crystal	space group	method	result
monoclinic SnNpK$_2$S$_4$	P2/m, #10	r2SCAN+rVV10	electron effective mass m$_n$* (density of states) 12 m0; effective density of states in the conduction band at 300 K 1e+21 per cm³; energy distance to the next-lowest conduction band with the same spin orientation 0.00 eV; hole effective mass 0.82 m0; density-of-states mass m$_d$* for holes 1.1 m0; VB effective density of states at 300 K 3e+19 per cm³
KCaNdCl6	P-31c	r2SCAN+rVV10	electron effective mass m$_n$* (density of states) 8.1 m0; effective density of states in the conduction band at 300 K 5.8e+20 per cm³; energy of the next conduction band above the lowest one 0.00 eV; hole effective mass 4.2 m0; density-of-states mass m$_d$* for holes 8.0 m0; VB effective density of states at 300 K 5.7e+20 per cm³
orthorhombic TeOF$_2$	Pnna, #52	r2SCAN+rVV10	electron effective mass m$_n$* (density of states) 1.9 m0; effective density of states in the conduction band at 300 K 6.8e+19 per cm³; energy of the next conduction band above the lowest one 0.36 eV; hole effective mass 2.2 m0; density-of-states mass m$_d$* for holes 2.2 m0; VB effective density of states at 300 K 8e+19 per cm³
monoclinic SnCu$_2$S$_2$	Pm, #6	DFT (r2SCAN)	electron effective mass m$_n$* (density of states) 0.75 m0; effective density of states in the conduction band at 300 K 1.6e+19 per cm³; energy of the next conduction band above the lowest one 1.53 eV; hole effective mass 0.89 m0; density-of-states mass m$_d$* for holes 2.1 m0; VB effective density of states at 300 K 7.7e+19 per cm³
CsAg2PS4	I222	r2SCAN+rVV10	electron effective mass m$_n$* (density of states) 0.43 m0; effective density of states in the conduction band at 300 K 7.1e+18 per cm³; energy of the next conduction band above the lowest one 1.18 eV; hole effective mass 0.55 m0; density-of-states mass m$_d$* for holes 0.53 m0; VB effective density of states at 300 K 9.7e+18 per cm³
triclinic Cd$_4$Te$_4$O$_{14}$	P$\bar{1}$, #2	DFT (r2SCAN)	electron effective mass m$_n$* (density of states) 0.93 m0; effective density of states in the conduction band at 300 K 2.2e+19 per cm³; energy of the next conduction band above the lowest one 0.73 eV; hole effective mass 5.5 m0; density-of-states mass m$_d$* for holes 5.7 m0; VB effective density of states at 300 K 3.5e+20 per cm³
orthorhombic Sr$_3$As$_4$S$_9$	Pna2$_1$, #33	DFT (r2SCAN)	electron effective mass m$_n$* (density of states) 1.5 m0; effective density of states in the conduction band at 300 K 4.5e+19 per cm³; energy of the next conduction band above the lowest one 0.00 eV; hole effective mass 8.4 m0; density-of-states mass m$_d$* for holes 6.0 m0; VB effective density of states at 300 K 3.7e+20 per cm³
half-Heusler NiScSb	-	DFT (r2SCAN)	electron effective mass m$_n$* (density of states) 2.6 m0; effective density of states in the conduction band at 300 K 1.1e+20 per cm³; energy of the next conduction band above the lowest one 1.49 eV; hole effective mass 0.42 m0; density-of-states mass m$_d$* for holes 1.4 m0; VB effective density of states at 300 K 4e+19 per cm³